DFT results

r2SCAN+rVV10 gives Au2 S1 Te1 in Cm, monoclinic (evaluated at temperature T = 300 K) a median mean free path of heat carriers of 30 nm, a median group speed of heat-conducting phonon modes of 1.3 km s⁻¹ and a median phonon lifetime (heat-carrying modes) of 23 ps.
r2SCAN meta-GGA gives Gd1 P5 in P21/m, monoclinic a first moment of the normalized phonon density of states of 267 cm⁻¹, a Debye characteristic temperature from the first moment of the phonon spectrum of 512 K, a maximum phonon gap width Δω_max of 85 cm⁻¹, a ZPVE of 49.7 meV/atom and a specific isochoric heat capacity c_v at T = 298 K of 0.408 J/(g K).
r2SCAN meta-GGA predicts that Ba3CuNb2O9 in C2/m (remark: has imaginary modes) has a largest imaginary phonon frequency of -40 cm⁻¹, a largest phonon frequency in the Brillouin zone of 797 cm⁻¹ and a highest long-wavelength LO phonon frequency ω_LO of 789 cm⁻¹.
r2SCAN meta-GGA gives NASICON-type RbTi2(PO4)3 (remark: without LO-TO splitting) a highest Γ-point phonon frequency of 1222 cm⁻¹.